Computed values

As measured, CdO (Fm-3m) has an optical gap of 2.29 eV (polycrystal, direct, Burstein-shifted, electron concentration 0.9 to 1.6e20 cm-3, photocurrent quantum yield spectra). DFT-HSE06 predicts that cadmium oxide (CdO) in P63/m has a calculated bandgap energy of 1.49 eV. DFT-PBEsol gives a (100)-oriented film of intermetallic V3Mo (about 9 Å thick ({100} on the underlying cubic axes), with Ta for the outermost V) a calculated bandgap energy of 0.00 eV. sX-LDA gives Al5PAsSb3 (010) in Imm2 (8.4 Å film) a calculated bandgap energy of 0.97 eV. DFT-HSE06 gives intermetallic LaZrCu in Cmcm a calculated bandgap energy of 0.00 eV. HISS predicts that a (110) slab of gallium vanadium oxide (Ga2V2O7) in C2/m (14.6 Å film) has a calculated bandgap energy of 1.33 eV. optB88-vdW predicts that intermetallic Mg2LaPd2 (100) in I4/mmm (4.1 Å film) has a calculated bandgap energy of 0.00 eV. HSE12s gives a (100) slab of vanadium molybdenum boride (V2MoB4) in Immm (6.0 Å film) a calculated bandgap energy of 0.00 eV. DFT-HSE06 gives the (100) surface of Cd4HgO5 in C2/m (9.6 Å film) (remark: doubtful) a calculated bandgap energy of 0.40 eV. rev-vdW-DF2 gives HfTiN2 in P63/mmc a calculated bandgap energy of 0.00 eV. DFT-HSE06 gives a (100) slab of calcium zinc aluminum silicide (CaZn2AlSi) in Imm2 (12.0 Å film) a calculated bandgap energy of 0.00 eV. rVV10 predicts that a freestanding sheet of BaSbSe2F in P21/c (1 layer) has a calculated bandgap energy of 1.11 eV. HISS gives a (11-20)-oriented film of yttrium copper phosphide (YCuP) (about 8 Å thick (on the ordered crystal's own axes)) a calculated bandgap energy of 0.00 eV. HISS+SOC predicts that a (100) slab of zirconium tin oxide (ZrSnO4) in I-4m2 (5.9 Å film) has a calculated bandgap energy of 4.98 eV. PBEsol+D3 predicts that intermetallic Au2Ag (001) in I4/mmm (18.4 Å film) has a calculated bandgap energy of 0.00 eV. DFT-HSE06 predicts that Cd2OS (010) in Cm (9.7 Å film) has a calculated bandgap energy of 1.97 eV. HSE06+D3(BJ) gives TiCl3 in C2/c (remark: doubtful: the cells may differ in a second way, such as a distortion that only some of them made, so their differences needn't come from the stated change) a calculated bandgap energy of 1.84 eV. DFT (LDA) predicts that a (110) slab of silver tin antimonide (AgSn4Sb5) in I4/mmm (12.0 Å film) has a calculated bandgap energy of 0.00 eV. DFT-HSE06 gives intermetallic Nb3Cr (110) in Fm-3m (4.5 Å film) a calculated bandgap energy of 0.00 eV. HISS gives intermetallic Pt2Ni3Al5 (110) in P4/mmm (8.3 Å film) a calculated bandgap energy of 0.00 eV. DFT-r2SCAN predicts that LaOH (11-20) in R-3m (10.0 Å film) has a calculated bandgap energy of 3.08 eV. N12-SX predicts that ordered Cd0.5Zn0.5S (110) in Pmn21 (3.4 Å film) has a calculated bandgap energy of 3.45 eV. LAK predicts that VSr3PO8 in R3m has a calculated bandgap energy of 4.38 eV. HSE12+SOC predicts that intermetallic Y3Au2Ga in P4/mmm has a calculated bandgap energy of 0.00 eV. revPBE0 predicts that rubidium cesium gold phosphide (RbCsAu4P2) in F222 has a calculated bandgap energy of 2.44 eV. HSEsol gives K2Pd3Te4 in Fmmm a calculated bandgap energy of 0.79 eV. DFT-HSE06 predicts that AlGa2AsTe2S in Cm has a calculated bandgap energy of 2.11 eV. DFT-PBEsol predicts that intermetallic Nb3WMo2 (100) in Cmmm (9.0 Å film) has a calculated bandgap energy of 0.00 eV. DFT-HSE06 gives the (11-20) surface of La4Te3S in R-3m (6.5 Å film) a calculated bandgap energy of 0.00 eV. DFT-HSE06 predicts that a (10-10) slab of molybdenum cobalt nickel silicide (Mo2CoNi2Si4) in P-3m1 (9.8 Å film) has a calculated bandgap energy of 0.00 eV. DFT-HSE06 predicts that intermetallic Zr4AuGa (101) in P4/mcc (8.4 Å film) has a calculated bandgap energy of 0.00 eV. DFT-HSE06 gives a (11-20) slab of potassium uranium fluoride (KUF6) in R-3 (11.5 Å film) a calculated bandgap energy of 3.80 eV. DFT-PBEsol predicts that the (311) surface of L12 Pt3Ag in Pm-3m (3.6 Å film) has a calculated bandgap energy of 0.00 eV.